DFT results

| Formula | Space group | Case | Functional | Result |
|---|---|---|---|---|
| Al₂PI₂Br | No. 122 | tellurium replacing iodine | the study of a defect (r²SCAN, against HSE06's band edges) | defect's formation energy in mid-gap, under the growth that favours it 0.79 eV |
| Al₄Sb₂Te₂Se | No. 36 | magnesium replacing aluminum | the study of a defect (r²SCAN+rVV10, against HSE06's band edges) | defect's formation energy in mid-gap, under the growth that favours it 0.73 eV |
| Ga₂Si₂O₇ | No. 15 | hydrogen at an interstitial site | the study of a defect (r²SCAN, against HSE06's band edges) | defect's formation energy in mid-gap, under the growth that favours it 0.55 eV |
| TiGe2O6 | Pbcn | interstitial F | the study of a defect (r²SCAN, against HSE06's band edges) | defect's formation energy in mid-gap, under the growth that favours it 3.74 eV; mid-gap cost of interstitial F from its element 1.05 eV |
| Cu2CdGeSe3S | Cm | Ni on Cu's site | the study of a defect (r²SCAN, against HSE06's band edges) | defect's formation energy in mid-gap, under the growth that favours it 0.74 eV |
| Cs₂PdTe₂ | No. 71 | hydrogen at an interstitial site | the study of a defect (r²SCAN+rVV10, against HSE06's band edges, with one trapped carrier's self-interaction removed) | defect's formation energy in mid-gap, under the growth that favours it 1.60 eV |
| Sn₃O₂F₂ | No. 15 | hydrogen at an interstitial site | the study of a defect (r²SCAN+rVV10, against HSE06's band edges) | defect's formation energy in mid-gap, under the growth that favours it 1.84 eV |
| Bi₂MgO₄ | No. 135 | lead replacing bismuth | the study of a defect (r²SCAN, against HSE06's band edges, with one trapped carrier's self-interaction removed) | defect's formation energy in mid-gap, under the growth that favours it 0.54 eV; peak energy of the acceptor's emission 1.40 eV |
| Be₃TeSe₂ | No. 44 | lithium replacing beryllium | the study of a defect (r²SCAN+rVV10, against HSE06's band edges, with one trapped carrier's self-interaction removed) | defect's formation energy in mid-gap, under the growth that favours it 0.17 eV |
| anatase (titanium dioxide) | - | silver at an interstitial site | the study of a defect (r²SCAN, against HSE06's band edges) | defect's formation energy in mid-gap, under the growth that favours it 1.84 eV; mid-gap cost of interstitial Ag from its element 1.84 eV |
| Be2TeSe | R3m | interstitial H | the study of a defect (r²SCAN, against HSE06's band edges) | defect's formation energy in mid-gap, under the growth that favours it 1.51 eV |
| ordered WSe₀.₅S₁.₅ | No. 194 | hydrogen at an interstitial site | the study of a defect (r²SCAN+rVV10, against HSE06's band edges) | defect's formation energy in mid-gap, under the growth that favours it 2.05 eV |